Calculated properties

Formula  System  Method  Remark  Shift in the top-electrode electron injection barrier, referenced to the stoichiometric interface [eV]
TiN/o-Hf0.5Zr0.5O2/TiN stack in short circuit ((001)-oriented Pca2_1 film, N-terminated (111) electrodes)  t = 8 cation layers, ordered alloy, B1 TiN strain-matched to the film, abrupt monodomain model, P = 0 for cubic fluorite, 1/2 excess H per outermost cation at the top interface, P pointing from top to bottom  r2SCAN+rVV10  not checked against measurements; an electrode reconstructed; an electrode reconstructed in the reference capacitor  -0.72
W/o-ZrO2/W stack in short circuit ((001)-oriented Pca2_1 film, (110)-oriented metal)  8 cation planes thick, bcc W strained to fit the film, abrupt single-domain model, polarization counted from cubic fluorite, with 1/2 O removed and 1/2 F added for each outermost cation at its top interface, polarized away from the top interface  RPBE on r2SCAN+rVV10 geometries  not checked against measurements  -0.17
TiN/o-HfO2/TiN stack in short circuit ((001)-oriented Pca2_1 film, Ti-terminated (111) electrodes)  8 cation planes thick, rock-salt TiN strained to fit the film, abrupt single-domain model, polarization counted from cubic fluorite, with 1/2 F added for each outermost cation at its top interface, polarized toward the top interface  r2SCAN+rVV10  not checked against measurements  -0.49
ferroelectric orthorhombic (Pca2_1) Hf0.5Zr0.5O2(111) sandwiched between short-circuited Pt(111) electrodes  6 cation planes thick, ordered alloy, fcc Pt strained to fit the film, abrupt single-domain model, polarization counted from cubic fluorite, with 1/2 O added for each outermost cation at its top interface, polarized away from the top interface  r2SCAN+rVV10  not checked against measurements; an electrode reconstructed; an electrode reconstructed in the reference capacitor  0.80
Ru/o-HfO2/Ru stack in short circuit ((111)-oriented Pca2_1 film, (0001)-oriented metal)  6 cation planes thick, hcp Ru strained to fit the film, abrupt single-domain model, polarization counted from cubic fluorite, with 1 O added for each outermost cation at its top interface, polarized toward the top interface  TASK on r2SCAN+rVV10 geometries  not checked against measurements  0.84
polar o-phase (Pca21) Hf0.5Zr0.5O2(001) with RuAl(110) top and bottom contacts shorted together  8 cation layers, ordered alloy, CsCl-structure RuAl lattice-matched to the film, abrupt monodomain, P measured from cubic fluorite, top interface with an extra 1/2 H per outermost cation, polarization directed away from the top interface  LDA on r2SCAN+rVV10 geometries  not checked against measurements  -0.11
tetragonal P4mm BaTiO3(001) ferroelectric capacitor with Pt(001) electrodes under short-circuit boundary conditions  17 cation layers with BaO termination, fcc Pt coherently strained to the film in-plane, ideal abrupt interfaces, single domain, full Ca substitution of the outermost cation plane at the top interface, polarization directed toward the bottom interface  PBEsol on r2SCAN+rVV10 geometries  not checked against measurements  0.29
W/o-HfO2/W stack in short circuit ((001)-oriented Pca2_1 film, (110)-oriented metal)  8 cation planes thick, bcc W strained to fit the film, abrupt single-domain model, polarization counted from cubic fluorite, with 1/2 O removed and 1/2 N added for each outermost cation at its top interface, polarized away from the top interface  LDA on r2SCAN+rVV10 geometries  not checked against measurements  -0.07
ferroelectric orthorhombic (Pca2_1) Hf0.5Zr0.5O2(111) sandwiched between short-circuited Rh(111) electrodes  6 cation planes thick, ordered alloy, fcc Rh strained to fit the film, abrupt single-domain model, polarization counted from cubic fluorite, with 1/2 O removed and 1/2 F added for each outermost cation at its top interface, polarized away from the top interface  TASK on r2SCAN+rVV10 geometries  not checked against measurements  -0.35
a shorted capacitor of wurtzite Al0.67Sc0.33N (0001) between Mo(110) electrodes  8 cation planes thick, ordered alloy with zigzag chains of the rarer cation, bcc Mo strained to fit the film, single domain, with Y in place of all the outermost cations at its top interface, polarized away from the top interface  TASK on r2SCAN+rVV10 geometries  not checked against measurements; carriers spilled into the film in r2SCAN+rVV10, so barriers and fields reflect a pinned band edge, not the interface  -1.77
W/o-Hf0.5Zr0.5O2/W stack in short circuit ((001)-oriented Pca2_1 film, (110)-oriented metal)  single-domain ordered alloy 8 cation planes thick, atomically sharp interfaces, body-centered cubic tungsten strained to the film, top contact with aluminum replacing every outermost cation and 1/2 oxygen removed per replaced cation, polarization measured from cubic fluorite and directed away from that contact  TASK on r2SCAN+rVV10 geometries  not checked against measurements  0.98
(0001)-oriented wurtzite-type Al0.67Sc0.33N between Ru(0001) electrodes at zero bias  8 cation planes thick, ordered alloy with zigzag chains of the rarer cation, hcp Ru strained to fit the film, abrupt single-domain model, with 2/3 N added for each outermost cation at its top interface, polarized toward the top interface  PBEsol on r2SCAN+rVV10 geometries  not checked against measurements  0.33